Computed values

## Hf2NiC (Cmcm), (110) surface, 9.8 Å film
HISS results
remark: doubtful: it includes the strain energy of another functional's geometry
surface energy: 2.83 J/m2

## ScTiTaO6 (1 0 0) surface (P4_2nm), 7.1 Å film
LDA+U results
remark: doubtful: it includes the strain energy of another functional's geometry
surface energy: 1.46 J/m2

## MnCoPtGa (1 1 0) surface (F-43m), 8.4 Å film
HSEsol results
remark: doubtful: it includes the strain energy of another functional's geometry
surface energy: 1.90 J/m2

## Rh4CoAl5 (1 0 1) surface (P4/mmm), 11.6 Å film
HSE06 results
remark: doubtful: it includes the strain energy of another functional's geometry
surface energy: 2.83 J/m2

## SrCaO4 (C2/m), (010) surface, 4.7 Å film
r2SCAN+D4 results
surface energy: 0.75 J/m2

## Sr3MgIn (0 0 1) surface (Cmcm), 8.7 Å film
SevenNet-l3i5 (machine-learned potential) results
surface energy: 0.24 J/m2

## La2PdNiSb2 (11-20) surface (P-6m2), 6.7 Å film
PBEsol results
surface energy: 1.22 J/m2

## Cr2As (0 0 1) surface (P4/nmm), 6.2 Å film
LDA results
remark: doubtful: it includes the strain energy of another functional's geometry
surface energy: 1.37 J/m2

## InHBr (1 1 0) surface (C2/m), 12.7 Å film
optB88-vdW results
remark: doubtful: it includes the strain energy of another functional's geometry
surface energy: 0.18 J/m2

## IrCo4 (0 0 1) surface (I4/mmm), 8.5 Å film
r2SCAN results
remark: doubtful: it includes the strain energy of another functional's geometry
surface energy: 2.41 J/m2

## CoAg3Al3 (11-20) surface (R3m), 4.3 Å film
PBEsol results
surface energy: 1.27 J/m2

## CrIr5 (10-10) surface (P-62m), 12.2 Å film
PBEsol results
surface energy: 3.74 J/m2